Relaxed structures from a DFT study of Sn at the Σ9 (114)[1-10] symmetric tilt grain boundary in fcc Ir

They can include metastable forms and reference structures, such as a clean host or a free molecule. Learned potentials proposed many of the starting structures, and made any amorphous part.

A periodic cell (Ir199Sn), relaxed in r2SCAN with the first 36 atoms held:
200
Lattice="10.8752 0 0 5.4376 11.5349 0 0 0 23.2829" pbc="T T T"
Ir 4.758 9.458 0.509
Ir 7.477 9.458 0.509
Ir 10.196 9.458 0.509
Ir 12.914 9.458 0.509
Ir 3.399 4.571 0.567
Ir 6.117 4.571 0.567
Ir 8.836 4.571 0.567
Ir 11.555 4.571 0.567
Ir 0.68 0.226 0.78
Ir 3.399 0.226 0.78
Ir 6.117 0.226 0.78
Ir 8.836 0.226 0.78
Ir 6.117 7.232 1.702
Ir 8.836 7.232 1.702
Ir 11.555 7.232 1.702
Ir 14.274 7.232 1.702
Ir 2.039 2.496 1.785
Ir 4.758 2.496 1.785
Ir 7.477 2.496 1.785
Ir 10.196 2.496 1.785
Ir 4.758 4.405 21.476
Ir 7.477 4.405 21.476
Ir 10.196 4.405 21.476
Ir 12.914 4.405 21.476
Ir 6.117 8.802 21.663
Ir 8.836 8.802 21.663
Ir 11.555 8.802 21.663
Ir 14.274 8.802 21.663
Ir 2.039 1.825 22.407
Ir 4.758 1.825 22.407
Ir 7.477 1.825 22.407
Ir 10.196 1.825 22.407
Ir 4.758 6.691 22.827
Ir 7.477 6.691 22.827
Ir 10.196 6.691 22.827
Ir 12.914 6.691 22.827
Ir 6.119 9.699 2.718
Ir 8.836 9.699 2.718
Ir 11.551 9.695 2.724
Ir 14.28 9.696 2.724
Ir 4.759 5.189 2.878
Ir 7.478 5.194 2.881
Ir 10.196 5.189 2.878
Ir 12.915 5.189 2.875
Ir 0.678 0.72 3.386
Ir 3.4 0.719 3.386
Ir 6.122 0.72 3.38
Ir 8.831 0.72 3.38
Ir 4.764 7.771 3.958
Ir 7.478 7.776 3.962
Ir 10.191 7.771 3.958
Ir 12.915 7.768 3.959
Ir 3.399 3.273 4.177
Ir 6.122 3.272 4.173
Ir 8.834 3.272 4.173
Ir 11.557 3.273 4.177
Ir 7.478 10.386 4.892
Ir 10.202 10.381 4.874
Ir 12.915 10.38 4.885
Ir 15.629 10.38 4.875
Ir 3.4 5.847 5.194
Ir 6.114 5.836 5.197
Ir 8.84 5.837 5.198
Ir 11.555 5.847 5.194
Ir 2.041 1.371 5.631
Ir 4.762 1.369 5.62
Ir 7.479 1.366 5.626
Ir 10.195 1.369 5.62
Ir 11.554 8.449 6.205
Ir 14.277 8.449 6.205
Ir 6.122 8.454 6.212
Ir 8.834 8.455 6.212
Ir 10.191 3.904 6.45
Ir 2.039 3.906 6.455
Ir 4.762 3.904 6.45
Ir 7.477 3.897 6.458
Ir 6.119 10.986 7.138
Ir 8.837 10.986 7.138
Ir 11.552 10.976 7.128
Ir 14.279 10.976 7.128
Ir 4.766 6.533 7.481
Ir 7.478 6.514 7.477
Ir 10.19 6.533 7.481
Ir 12.916 6.528 7.477
Ir 3.423 2.003 7.867
Ir 6.118 1.95 7.911
Ir 8.836 1.95 7.911
Ir 11.532 2.002 7.868
Ir 7.478 9.037 8.519
Ir 4.765 9.053 8.514
Ir 10.19 9.053 8.515
Ir 12.915 9.055 8.513
Ir 3.405 4.598 8.626
Ir 6.116 4.577 8.631
Ir 8.838 4.577 8.63
Ir 11.55 4.598 8.626
Ir 4.782 0.068 9.438
Ir 10.179 0.067 9.439
Ir 7.48 0.097 9.464
Sn 2.042 0.157 9.698
Ir 3.397 7.13 9.819
Ir 6.111 7.101 9.809
Ir 8.844 7.101 9.809
Ir 11.559 7.131 9.818
Ir 4.752 2.746 10.023
Ir 7.477 2.741 10.022
Ir 10.203 2.746 10.023
Ir 2.04 2.807 10.025
Ir 6.069 9.586 10.831
Ir 8.89 9.588 10.831
Ir 11.569 9.687 10.78
Ir 14.265 9.687 10.78
Ir 3.402 4.872 11.185
Ir 6.119 4.854 11.187
Ir 8.837 4.854 11.187
Ir 11.553 4.873 11.185
Ir 3.398 2.045 12.149
Ir 11.557 2.045 12.149
Ir 6.114 2.064 12.146
Ir 8.84 2.065 12.146
Ir 4.761 6.981 12.206
Ir 7.478 7.031 12.168
Ir 10.195 6.981 12.207
Ir 12.915 7.001 12.196
Ir 10.201 11.291 12.428
Ir 12.917 11.299 12.418
Ir 15.634 11.291 12.429
Ir 7.479 11.223 12.492
Ir 2.04 4.292 13.334
Ir 4.759 4.298 13.338
Ir 7.478 4.291 13.339
Ir 10.197 4.298 13.339
Ir 6.115 9.027 13.501
Ir 8.841 9.027 13.502
Ir 11.558 9.04 13.458
Ir 14.273 9.04 13.459
Ir 2.039 1.827 14.357
Ir 4.757 1.832 14.361
Ir 7.477 1.831 14.359
Ir 10.196 1.832 14.36
Ir 3.397 6.342 14.515
Ir 6.12 6.341 14.514
Ir 8.835 6.341 14.514
Ir 11.558 6.342 14.515
Ir 10.2 10.82 15.043
Ir 12.915 10.82 15.036
Ir 15.63 10.819 15.043
Ir 7.478 10.818 15.09
Ir 3.398 3.759 15.596
Ir 6.118 3.76 15.599
Ir 8.836 3.76 15.599
Ir 11.555 3.759 15.596
Ir 4.755 8.258 15.829
Ir 7.477 8.252 15.837
Ir 10.199 8.258 15.829
Ir 12.915 8.259 15.826
Ir 0.679 1.155 16.537
Ir 3.4 1.156 16.537
Ir 6.119 1.157 16.535
Ir 8.835 1.157 16.535
Ir 4.758 5.689 16.839
Ir 7.478 5.69 16.84
Ir 10.197 5.689 16.839
Ir 12.915 5.688 16.839
Ir 6.114 10.163 17.28
Ir 8.841 10.164 17.281
Ir 11.557 10.163 17.272
Ir 14.273 10.163 17.272
Ir 2.039 3.093 17.853
Ir 4.759 3.093 17.854
Ir 7.477 3.094 17.854
Ir 10.195 3.093 17.854
Ir 6.115 7.632 18.107
Ir 8.838 7.632 18.107
Ir 11.556 7.632 18.105
Ir 14.272 7.633 18.105
Ir 2.039 0.564 18.785
Ir 4.759 0.561 18.784
Ir 7.477 0.561 18.783
Ir 10.194 0.561 18.784
Ir 3.399 5.015 19.126
Ir 6.118 5.015 19.13
Ir 8.835 5.016 19.129
Ir 11.554 5.016 19.126
Ir 4.757 9.576 19.548
Ir 7.477 9.577 19.548
Ir 10.198 9.576 19.548
Ir 12.915 9.576 19.547
Ir 3.398 2.49 20.161
Ir 6.117 2.49 20.161
Ir 8.835 2.49 20.161
Ir 11.554 2.49 20.161
Ir 4.756 6.951 20.282
Ir 7.476 6.952 20.281
Ir 10.196 6.952 20.282
Ir 12.914 6.95 20.283
Ir 6.117 11.437 21.086
Ir 8.836 11.437 21.086
Ir 11.555 11.435 21.084
Ir 14.274 11.436 21.084

A periodic cell (Ir199Sn), relaxed in r2SCAN with the first 36 atoms held:
200
Lattice="10.8752 0 0 5.4376 11.5349 0 0 0 23.2829" pbc="T T T"
Ir 4.758 9.458 0.509
Ir 7.477 9.458 0.509
Ir 10.196 9.458 0.509
Ir 12.914 9.458 0.509
Ir 3.399 4.571 0.567
Ir 6.117 4.571 0.567
Ir 8.836 4.571 0.567
Ir 11.555 4.571 0.567
Ir 0.68 0.226 0.78
Ir 3.399 0.226 0.78
Ir 6.117 0.226 0.78
Ir 8.836 0.226 0.78
Ir 6.117 7.232 1.702
Ir 8.836 7.232 1.702
Ir 11.555 7.232 1.702
Ir 14.274 7.232 1.702
Ir 2.039 2.496 1.785
Ir 4.758 2.496 1.785
Ir 7.477 2.496 1.785
Ir 10.196 2.496 1.785
Ir 4.758 4.405 21.476
Ir 7.477 4.405 21.476
Ir 10.196 4.405 21.476
Ir 12.914 4.405 21.476
Ir 6.117 8.802 21.663
Ir 8.836 8.802 21.663
Ir 11.555 8.802 21.663
Ir 14.274 8.802 21.663
Ir 2.039 1.825 22.407
Ir 4.758 1.825 22.407
Ir 7.477 1.825 22.407
Ir 10.196 1.825 22.407
Ir 4.758 6.691 22.827
Ir 7.477 6.691 22.827
Ir 10.196 6.691 22.827
Ir 12.914 6.691 22.827
Ir 6.12 9.688 2.721
Ir 8.835 9.688 2.72
Ir 11.556 9.686 2.722
Ir 14.275 9.686 2.722
Ir 4.759 5.181 2.876
Ir 7.477 5.181 2.877
Ir 10.196 5.181 2.876
Ir 12.915 5.183 2.878
Ir 0.678 0.71 3.384
Ir 3.399 0.71 3.385
Ir 6.117 0.71 3.381
Ir 8.835 0.71 3.381
Ir 4.76 7.758 3.959
Ir 7.477 7.756 3.959
Ir 10.195 7.759 3.959
Ir 12.915 7.757 3.959
Ir 3.4 3.262 4.178
Ir 6.119 3.263 4.179
Ir 8.838 3.263 4.178
Ir 11.556 3.262 4.177
Ir 7.478 10.37 4.888
Ir 10.194 10.371 4.885
Ir 12.915 10.371 4.881
Ir 15.637 10.371 4.885
Ir 3.398 5.828 5.196
Ir 6.118 5.826 5.196
Ir 8.836 5.826 5.196
Ir 11.556 5.828 5.196
Ir 2.041 1.358 5.619
Ir 4.758 1.357 5.618
Ir 7.478 1.358 5.617
Ir 10.198 1.357 5.618
Ir 6.117 8.434 6.206
Ir 8.839 8.434 6.206
Ir 11.557 8.433 6.202
Ir 14.274 8.433 6.202
Ir 2.039 3.88 6.455
Ir 4.758 3.881 6.456
Ir 7.477 3.881 6.458
Ir 10.195 3.88 6.456
Ir 6.119 10.96 7.14
Ir 8.838 10.96 7.139
Ir 11.551 10.952 7.131
Ir 14.281 10.952 7.13
Ir 4.759 6.501 7.475
Ir 7.478 6.507 7.48
Ir 10.197 6.501 7.474
Ir 12.915 6.506 7.475
Ir 3.397 1.935 7.902
Ir 6.117 1.933 7.904
Ir 8.837 1.933 7.904
Ir 11.557 1.936 7.902
Ir 4.761 9.029 8.503
Ir 7.477 9.031 8.508
Ir 10.193 9.029 8.504
Ir 12.915 9.039 8.529
Ir 3.398 4.561 8.63
Ir 6.119 4.566 8.634
Ir 8.835 4.566 8.634
Ir 11.556 4.561 8.63
Ir 7.48 0.073 9.363
Ir 2.042 0.074 9.452
Ir 4.76 0.072 9.47
Ir 10.198 0.073 9.47
Ir 3.397 7.083 9.793
Ir 6.119 7.104 9.804
Ir 8.836 7.104 9.804
Ir 11.557 7.082 9.793
Ir 2.04 2.723 10.016
Ir 4.755 2.727 10.009
Ir 7.477 2.719 10.019
Ir 10.2 2.728 10.009
Ir 11.529 9.629 10.774
Ir 14.305 9.629 10.774
Ir 6.12 9.667 10.767
Ir 8.838 9.666 10.769
Ir 3.399 4.847 11.188
Ir 11.556 4.847 11.188
Ir 6.12 4.855 11.19
Ir 8.834 4.854 11.189
Ir 3.399 2.148 12.168
Ir 11.555 2.148 12.168
Ir 6.085 2.235 12.184
Ir 8.87 2.236 12.184
Ir 4.758 7.005 12.171
Ir 7.477 7 12.188
Ir 10.197 7.006 12.169
Ir 12.915 7.033 12.158
Ir 7.478 11.348 12.376
Ir 10.137 11.361 12.352
Sn 12.916 11.367 12.384
Ir 15.694 11.36 12.353
Ir 2.04 4.317 13.353
Ir 4.752 4.343 13.362
Ir 7.477 4.329 13.357
Ir 10.203 4.343 13.362
Ir 6.114 9.075 13.441
Ir 8.841 9.074 13.443
Ir 11.528 8.957 13.53
Ir 14.303 8.958 13.53
Ir 2.039 1.848 14.368
Ir 4.759 1.84 14.367
Ir 10.194 1.84 14.366
Ir 7.477 1.878 14.399
Ir 3.397 6.368 14.517
Ir 6.121 6.384 14.516
Ir 8.834 6.384 14.516
Ir 11.557 6.368 14.517
Ir 7.478 10.834 15.02
Ir 10.206 10.838 15.012
Ir 15.625 10.838 15.013
Ir 12.915 10.843 15.062
Ir 3.397 3.78 15.608
Ir 6.111 3.794 15.613
Ir 8.842 3.794 15.613
Ir 11.557 3.779 15.608
Ir 4.758 8.284 15.841
Ir 7.477 8.285 15.828
Ir 10.196 8.284 15.84
Ir 12.915 8.293 15.828
Ir 0.682 1.163 16.541
Ir 3.397 1.164 16.542
Ir 6.117 1.165 16.538
Ir 8.837 1.165 16.538
Ir 4.758 5.706 16.845
Ir 7.477 5.711 16.843
Ir 10.196 5.706 16.845
Ir 12.915 5.701 16.848
Ir 6.118 10.178 17.266
Ir 8.837 10.178 17.266
Ir 11.547 10.18 17.288
Ir 14.282 10.18 17.289
Ir 2.039 3.099 17.855
Ir 4.756 3.102 17.856
Ir 7.477 3.102 17.858
Ir 10.198 3.102 17.856
Ir 6.118 7.649 18.107
Ir 8.835 7.649 18.107
Ir 11.556 7.649 18.107
Ir 14.271 7.649 18.107
Ir 2.039 0.57 18.786
Ir 4.757 0.57 18.785
Ir 7.477 0.572 18.787
Ir 10.197 0.57 18.785
Ir 3.397 5.022 19.132
Ir 6.117 5.024 19.128
Ir 8.837 5.024 19.127
Ir 11.557 5.022 19.132
Ir 4.76 9.583 19.547
Ir 7.477 9.581 19.541
Ir 10.194 9.584 19.548
Ir 12.914 9.586 19.55
Ir 3.399 2.494 20.165
Ir 6.116 2.494 20.163
Ir 8.836 2.494 20.163
Ir 11.553 2.494 20.164
Ir 4.759 6.956 20.282
Ir 7.476 6.952 20.286
Ir 10.194 6.957 20.282
Ir 12.914 6.959 20.28
Ir 6.119 11.439 21.087
Ir 8.835 11.439 21.087
Ir 11.555 11.439 21.087
Ir 14.274 11.439 21.088

A periodic cell (Ir199Sn), relaxed in r2SCAN with the first 36 atoms held:
200
Lattice="10.8752 0 0 5.4376 11.5349 0 0 0 23.2829" pbc="T T T"
Ir 4.758 9.458 0.509
Ir 7.477 9.458 0.509
Ir 10.196 9.458 0.509
Ir 12.914 9.458 0.509
Ir 3.399 4.571 0.567
Ir 6.117 4.571 0.567
Ir 8.836 4.571 0.567
Ir 11.555 4.571 0.567
Ir 0.68 0.226 0.78
Ir 3.399 0.226 0.78
Ir 6.117 0.226 0.78
Ir 8.836 0.226 0.78
Ir 6.117 7.232 1.702
Ir 8.836 7.232 1.702
Ir 11.555 7.232 1.702
Ir 14.274 7.232 1.702
Ir 2.039 2.496 1.785
Ir 4.758 2.496 1.785
Ir 7.477 2.496 1.785
Ir 10.196 2.496 1.785
Ir 4.758 4.405 21.476
Ir 7.477 4.405 21.476
Ir 10.196 4.405 21.476
Ir 12.914 4.405 21.476
Ir 6.117 8.802 21.663
Ir 8.836 8.802 21.663
Ir 11.555 8.802 21.663
Ir 14.274 8.802 21.663
Ir 2.039 1.825 22.407
Ir 4.758 1.825 22.407
Ir 7.477 1.825 22.407
Ir 10.196 1.825 22.407
Ir 4.758 6.691 22.827
Ir 7.477 6.691 22.827
Ir 10.196 6.691 22.827
Ir 12.914 6.691 22.827
Ir 6.119 9.695 2.717
Ir 8.838 9.696 2.718
Ir 11.556 9.697 2.719
Ir 14.274 9.697 2.718
Ir 4.76 5.188 2.877
Ir 7.476 5.189 2.877
Ir 10.196 5.189 2.88
Ir 12.915 5.19 2.88
Ir 0.679 0.717 3.384
Ir 3.398 0.716 3.382
Ir 6.117 0.719 3.383
Ir 8.835 0.716 3.382
Ir 4.754 7.775 3.963
Ir 7.482 7.774 3.963
Ir 10.196 7.768 3.955
Ir 12.915 7.768 3.954
Ir 3.401 3.271 4.173
Ir 6.119 3.273 4.176
Ir 8.836 3.271 4.173
Ir 11.556 3.274 4.172
Ir 7.477 10.381 4.884
Ir 10.198 10.381 4.887
Ir 12.914 10.381 4.888
Ir 15.634 10.38 4.884
Ir 3.399 5.839 5.194
Ir 6.117 5.844 5.2
Ir 8.837 5.839 5.194
Ir 11.556 5.842 5.203
Ir 2.037 1.366 5.611
Ir 4.759 1.371 5.613
Ir 7.479 1.371 5.614
Ir 10.2 1.365 5.611
Ir 6.119 8.438 6.198
Ir 8.834 8.441 6.202
Ir 11.556 8.443 6.204
Ir 14.278 8.441 6.202
Ir 2.046 3.889 6.448
Ir 10.188 3.888 6.448
Ir 4.759 3.9 6.451
Ir 7.475 3.9 6.452
Ir 6.119 10.976 7.133
Ir 8.836 10.976 7.137
Ir 14.276 10.977 7.137
Ir 11.556 10.963 7.151
Ir 4.758 6.522 7.487
Ir 7.478 6.522 7.486
Ir 10.201 6.519 7.486
Ir 12.91 6.519 7.486
Ir 3.392 1.971 7.882
Ir 6.118 1.956 7.897
Ir 8.843 1.971 7.882
Ir 11.556 1.967 7.891
Ir 4.76 9.045 8.51
Ir 7.476 9.045 8.51
Ir 10.175 9.041 8.492
Ir 12.937 9.041 8.492
Ir 3.399 4.579 8.63
Ir 6.117 4.578 8.631
Ir 8.835 4.579 8.63
Ir 11.555 4.556 8.621
Ir 2.046 0.103 9.425
Ir 4.763 0.136 9.39
Ir 7.476 0.136 9.392
Ir 10.194 0.103 9.425
Ir 3.4 7.132 9.832
Ir 6.118 7.136 9.834
Ir 8.836 7.131 9.831
Ir 11.556 7.053 9.799
Ir 2.044 2.729 10.014
Ir 4.762 2.741 10.019
Ir 7.474 2.741 10.019
Ir 10.193 2.729 10.014
Ir 6.119 9.724 10.763
Ir 8.777 9.72 10.754
Ir 14.337 9.719 10.753
Sn 11.557 9.518 10.917
Ir 3.401 4.842 11.184
Ir 8.835 4.843 11.184
Ir 11.556 4.82 11.191
Ir 6.118 4.852 11.185
Ir 6.118 2.057 12.147
Ir 3.397 2.109 12.156
Ir 8.838 2.11 12.157
Ir 11.555 2.095 12.155
Ir 10.189 6.947 12.212
Ir 12.922 6.945 12.212
Ir 4.756 6.967 12.211
Ir 7.48 6.968 12.21
Ir 7.47 11.325 12.419
Ir 10.159 11.332 12.44
Ir 12.955 11.332 12.438
Ir 15.644 11.325 12.419
Ir 4.76 4.31 13.348
Ir 7.477 4.311 13.348
Ir 2.042 4.302 13.352
Ir 10.195 4.301 13.352
Ir 6.118 9.036 13.442
Ir 8.841 9.058 13.417
Ir 14.269 9.057 13.417
Ir 11.555 8.986 13.589
Ir 2.04 1.842 14.369
Ir 4.76 1.842 14.367
Ir 7.473 1.842 14.367
Ir 10.194 1.842 14.369
Ir 3.401 6.352 14.53
Ir 6.118 6.355 14.526
Ir 8.835 6.352 14.53
Ir 11.556 6.352 14.531
Ir 7.478 10.821 15.028
Ir 10.196 10.818 15.039
Ir 12.916 10.819 15.038
Ir 15.634 10.821 15.027
Ir 3.399 3.766 15.607
Ir 6.117 3.771 15.606
Ir 8.835 3.767 15.607
Ir 11.555 3.77 15.606
Ir 4.759 8.267 15.828
Ir 7.475 8.267 15.828
Ir 10.183 8.259 15.85
Ir 12.927 8.26 15.851
Ir 0.679 1.152 16.536
Ir 3.398 1.16 16.537
Ir 6.117 1.155 16.537
Ir 8.837 1.16 16.537
Ir 4.761 5.692 16.848
Ir 7.474 5.691 16.849
Ir 10.195 5.694 16.851
Ir 12.915 5.694 16.851
Ir 6.118 10.168 17.267
Ir 8.836 10.169 17.269
Ir 11.556 10.172 17.278
Ir 14.276 10.169 17.269
Ir 2.037 3.095 17.856
Ir 4.758 3.093 17.856
Ir 7.477 3.093 17.856
Ir 10.198 3.094 17.856
Ir 6.117 7.641 18.105
Ir 8.832 7.638 18.111
Ir 11.554 7.639 18.111
Ir 14.276 7.638 18.111
Ir 2.039 0.563 18.782
Ir 4.757 0.564 18.784
Ir 7.477 0.564 18.784
Ir 10.195 0.563 18.783
Ir 3.399 5.016 19.132
Ir 6.117 5.013 19.134
Ir 8.836 5.016 19.132
Ir 11.555 5.014 19.135
Ir 4.759 9.579 19.546
Ir 7.477 9.579 19.547
Ir 10.195 9.581 19.549
Ir 12.916 9.58 19.549
Ir 3.397 2.49 20.162
Ir 6.116 2.49 20.163
Ir 8.835 2.49 20.162
Ir 11.554 2.49 20.163
Ir 4.759 6.952 20.283
Ir 7.474 6.952 20.283
Ir 10.194 6.954 20.282
Ir 12.915 6.954 20.282
Ir 6.117 11.438 21.085
Ir 8.835 11.437 21.085
Ir 11.555 11.436 21.085
Ir 14.274 11.437 21.086

A periodic cell (Ir199Sn), relaxed in r2SCAN with the first 36 atoms held:
200
Lattice="10.8752 0 0 5.4376 11.5349 0 0 0 23.2829" pbc="T T T"
Ir 4.758 9.458 0.509
Ir 7.477 9.458 0.509
Ir 10.196 9.458 0.509
Ir 12.914 9.458 0.509
Ir 3.399 4.571 0.567
Ir 6.117 4.571 0.567
Ir 8.836 4.571 0.567
Ir 11.555 4.571 0.567
Ir 0.68 0.226 0.78
Ir 3.399 0.226 0.78
Ir 6.117 0.226 0.78
Ir 8.836 0.226 0.78
Ir 6.117 7.232 1.702
Ir 8.836 7.232 1.702
Ir 11.555 7.232 1.702
Ir 14.274 7.232 1.702
Ir 2.039 2.496 1.785
Ir 4.758 2.496 1.785
Ir 7.477 2.496 1.785
Ir 10.196 2.496 1.785
Ir 4.758 4.405 21.476
Ir 7.477 4.405 21.476
Ir 10.196 4.405 21.476
Ir 12.914 4.405 21.476
Ir 6.117 8.802 21.663
Ir 8.836 8.802 21.663
Ir 11.555 8.802 21.663
Ir 14.274 8.802 21.663
Ir 2.039 1.825 22.407
Ir 4.758 1.825 22.407
Ir 7.477 1.825 22.407
Ir 10.196 1.825 22.407
Ir 4.758 6.691 22.827
Ir 7.477 6.691 22.827
Ir 10.196 6.691 22.827
Ir 12.914 6.691 22.827
Ir 6.119 9.697 2.718
Ir 8.837 9.696 2.719
Ir 11.556 9.696 2.719
Ir 14.275 9.696 2.719
Ir 4.759 5.192 2.88
Ir 7.477 5.193 2.88
Ir 10.196 5.192 2.881
Ir 12.916 5.192 2.881
Ir 0.679 0.719 3.38
Ir 3.398 0.719 3.381
Ir 6.117 0.719 3.379
Ir 8.835 0.719 3.381
Ir 4.76 7.77 3.957
Ir 7.477 7.77 3.957
Ir 10.197 7.771 3.957
Ir 12.915 7.771 3.957
Ir 3.4 3.274 4.173
Ir 6.119 3.274 4.173
Ir 8.838 3.274 4.173
Ir 11.556 3.273 4.173
Ir 7.478 10.382 4.883
Ir 10.197 10.383 4.884
Ir 12.916 10.384 4.883
Ir 15.634 10.382 4.884
Ir 3.399 5.846 5.202
Ir 6.118 5.845 5.202
Ir 8.837 5.847 5.202
Ir 11.556 5.847 5.201
Ir 2.041 1.372 5.61
Ir 4.76 1.372 5.61
Ir 7.479 1.372 5.611
Ir 10.198 1.372 5.61
Ir 6.119 8.448 6.205
Ir 8.836 8.449 6.203
Ir 11.556 8.45 6.202
Ir 14.278 8.448 6.202
Ir 2.038 3.901 6.45
Ir 4.759 3.9 6.451
Ir 7.476 3.9 6.451
Ir 10.196 3.901 6.45
Ir 6.119 10.975 7.13
Ir 8.838 10.978 7.13
Ir 11.557 10.979 7.13
Ir 14.276 10.979 7.13
Ir 4.76 6.528 7.491
Ir 7.477 6.528 7.491
Ir 10.197 6.528 7.49
Ir 12.916 6.528 7.49
Ir 3.398 1.963 7.883
Ir 6.118 1.962 7.889
Ir 8.838 1.963 7.883
Ir 11.556 1.958 7.886
Ir 10.195 9.046 8.501
Ir 12.918 9.046 8.5
Ir 4.76 9.052 8.51
Ir 7.477 9.052 8.51
Ir 3.398 4.584 8.623
Ir 6.118 4.587 8.627
Ir 8.837 4.585 8.623
Ir 11.555 4.58 8.628
Ir 2.041 0.105 9.43
Ir 4.753 0.125 9.43
Ir 7.488 0.125 9.43
Ir 10.201 0.105 9.43
Ir 3.401 7.147 9.837
Ir 8.836 7.147 9.837
Ir 11.556 7.129 9.829
Ir 6.119 7.15 9.845
Ir 2.041 2.729 10.001
Ir 4.753 2.741 10.004
Ir 7.483 2.741 10.004
Ir 10.196 2.729 10.001
Ir 11.558 9.755 10.707
Ir 6.12 9.737 10.761
Ir 8.842 9.726 10.755
Ir 14.274 9.726 10.755
Ir 3.408 4.822 11.175
Ir 6.118 4.838 11.177
Ir 8.829 4.822 11.175
Ir 11.556 4.826 11.18
Ir 11.556 2.148 12.157
Ir 3.384 2.191 12.168
Ir 6.118 2.16 12.154
Ir 8.852 2.19 12.168
Ir 4.759 6.941 12.211
Ir 7.477 6.941 12.211
Ir 10.177 6.894 12.195
Ir 12.934 6.895 12.195
Ir 10.18 11.416 12.329
Ir 12.935 11.415 12.33
Ir 7.488 11.349 12.403
Ir 15.628 11.349 12.404
Ir 2.045 4.307 13.357
Ir 4.762 4.322 13.357
Ir 7.475 4.322 13.357
Ir 10.192 4.306 13.357
Ir 6.117 9.033 13.412
Ir 8.783 9.042 13.416
Sn 11.555 9.025 13.374
Ir 14.326 9.044 13.414
Ir 2.039 1.821 14.36
Ir 4.76 1.827 14.354
Ir 7.474 1.827 14.353
Ir 10.196 1.82 14.36
Ir 3.393 6.365 14.533
Ir 6.119 6.364 14.532
Ir 8.843 6.366 14.532
Ir 11.556 6.312 14.563
Ir 7.487 10.81 15.014
Ir 10.195 10.836 15.036
Ir 12.917 10.837 15.037
Ir 15.625 10.809 15.014
Ir 11.555 3.743 15.613
Ir 3.4 3.76 15.605
Ir 6.117 3.756 15.606
Ir 8.835 3.759 15.605
Ir 4.758 8.269 15.837
Ir 7.477 8.269 15.837
Ir 10.184 8.259 15.873
Ir 12.926 8.259 15.872
Ir 0.679 1.16 16.539
Ir 3.393 1.161 16.541
Ir 6.118 1.152 16.534
Ir 8.843 1.161 16.542
Ir 4.76 5.689 16.848
Ir 7.476 5.688 16.848
Ir 10.195 5.685 16.853
Ir 12.916 5.685 16.853
Ir 6.119 10.17 17.259
Ir 8.833 10.168 17.268
Ir 11.556 10.164 17.26
Ir 14.279 10.168 17.267
Ir 2.046 3.085 17.857
Ir 4.76 3.091 17.854
Ir 7.476 3.092 17.854
Ir 10.19 3.086 17.856
Ir 6.117 7.634 18.107
Ir 8.823 7.632 18.116
Ir 11.555 7.634 18.11
Ir 14.286 7.632 18.118
Ir 2.038 0.56 18.787
Ir 4.757 0.562 18.784
Ir 7.478 0.562 18.784
Ir 10.198 0.561 18.787
Ir 3.398 5.009 19.139
Ir 6.118 5.01 19.136
Ir 8.837 5.009 19.139
Ir 11.555 5.011 19.135
Ir 4.759 9.579 19.546
Ir 7.475 9.579 19.546
Ir 10.197 9.577 19.546
Ir 12.914 9.577 19.545
Ir 3.398 2.488 20.164
Ir 6.117 2.489 20.163
Ir 8.835 2.488 20.164
Ir 11.554 2.491 20.165
Ir 4.758 6.956 20.279
Ir 7.475 6.956 20.279
Ir 10.193 6.953 20.283
Ir 12.916 6.952 20.283
Ir 6.117 11.437 21.084
Ir 8.837 11.435 21.084
Ir 11.555 11.437 21.083
Ir 14.274 11.435 21.084
